Calculated properties

Within MS2, C4H3Cl2NS (P2_1/c) is found to have a harmonic mean of the directional hole effective masses of 2.949 mₑ. TiCoPtAl (F-43m) was studied in PET-OMat-S (machine-learned potential), where its average volume per atom equals 14.1 Å3/atom. BaSn2O5 (C2/m) was studied in PET-OMat-S (machine-learned potential), where its B0 equals 85 GPa. Te4As3PS2 (Cm) was studied in optB88-vdW, where its calculated band gap equals 0.33 eV. Within LAK, W4CoP (P4/mcc) is found to have a DOS near EF (about ±0.4 eV) of 0.403 states/eV per atom. Within PBEsol+DMFT, Hf5MoC6 (C2/m) is found to have a maximum dynamically screened moment of a d shell in the paramagnetic state of 0.191 μ_B, a largest instantaneous d-shell magnetic moment of 1.744 μ_B and a ratio of the quasiparticle effective mass to the band mass of 1.060. Within PBEsol+DMFT, ZrCrSb (Pnma) is found to have a maximum dynamically screened moment of a d shell in the paramagnetic state of 3.567 μ_B and a largest instantaneous d-shell magnetic moment of 3.811 μ_B. Within DFT (r2SCAN), Al4Ni3Ag (P-4m2) (+0.8% uniaxial strain along [001]) is found to have an average volume per atom of 13.3 Å3/atom. Within SevenNet-l3i5 (machine-learned potential), Ga3Al2N3As2 (Cm) is found to have a Hill shear modulus of 34.49 GPa, a Hill-averaged Young's modulus of 90.66 GPa, a Poisson's ratio (Voigt–Reuss–Hill average) of 0.314, a Vickers hardness (empirical model) of 5.207 GPa, a speed of sound (longitudinal, polycrystalline) of 5.054 km s⁻¹ and an isotropic aggregate VS of 2.630 km s⁻¹. Within SevenNet-0 (machine-learned potential), Cu2TlAlSe4 (I-42m) is found to have an average volume per atom of 24.5 Å3/atom. ScNiGa (P-62m) (+3% uniaxial strain along [1-100]) was studied in vdW-DF2, where its calculated band gap equals 0.00 eV. Within GFN1-xTB (tight binding), ε-Ti2N (P42/mnm) (-2.4% biaxial strain in the (100) plane) is found to have an E_strain of -85.08 meV atom⁻¹ and a mean in-plane stress σ∥ (positive = tensile) of 1.663 GPa. LiLuCl4 (I4_1/a) (+2.4% biaxial strain in the (100) plane, other dimensions held) was studied in DFT (PBEsol), where its calculated band gap equals 4.66 eV. Within DFT (LDA), Ru8Ag (I4/mmm) is found to have a calculated band gap of 0.00 eV. YHf4Fe5 (P4/mmm) was studied in DFT (r2SCAN), where its ΔHf equals -0.04 eV/atom. AgCd2GaO4 (Fmm2) was studied in SCAN+rVV10, where its calculated band gap equals 0.00 eV.